Calculated properties

We ran r²SCAN+D4 on a neutral Li interstitial in Na2HgO2 (I4/mmm) (25-atom cell) and found that its calculated largest gap near EF is 2.050 eV and its calculated occupied-unoccupied gap is 0.000 eV.
When the neutral sulfur vacancy (V_S) (site 1 of 3) in Mo₂S₃Te (P3m1) (relative to the pure elements, supercell of 24 atoms) is calculated with rVV10, the E_f is 3.22 eV.
We ran PBE on Fe₂CoNiB₄ (Pm) and found that its density of electronic states g(E) within roughly 0.4 eV on either side of the Fermi level is 0.569 states/eV per atom, its spin polarization around the Fermi energy is -37.69 % and its max. atomic spin moment ms is 0.855 μ_B.
We ran PBE+D3(BJ) on Sn3Ge3N8 (Pm) and found that its calculated largest gap near EF is 0.996 eV and its calculated occupied-unoccupied gap is 0.996 eV.
Measurements on Yb (Fm-3m) find a work function of 2.59 eV (approximate, photoelectric). We ran LAK on the fcc ytterbium(001) surface (Fm3̄m) (film thickness 10.7 Å) and found that its vacuum work function is 2.66 eV.
We ran PBEsol on HZO (HfZrO₄) (Pmmn) and found that its calculated electronic band gap is 4.12 eV.
As measured, bulk GaSb (zincblende, F-43m) has a band gap of 0.67 eV (300 K). We ran HSE06@PBE on the zinc-blende gallium antimonide(110) surface (F4̄3m) (film thickness 4.3 Å) and found that its calculated minimum vertical band gap is 1.874 eV.
We ran PBEsol on neutral copper at an interstitial site (Cuᵢ) in Mg₅S₄Te (R3̄m) (30-atom supercell) and found that its density of electronic states g(E) within roughly 0.4 eV on either side of the Fermi level is 0.095 states/eV per atom.